Calculated properties

| Compound | Symmetry | Case | Functional | Result |
|---|---|---|---|---|
| TaNi₄Ga | C2/m, #12 | (010) surface plane, film thickness 7.8 Å | DFT (r2SCAN) | density of states N(E) averaged over approximately EF ± 0.2 eV 0.742 states/eV per atom |
| TaMoN | P4/nmm, #129 | manganese replacing molybdenum, on 1 of 8 sublattice sites | DFT-PBEsol | density of states N(E) averaged over approximately EF ± 0.4 eV 0.328 states/eV per atom |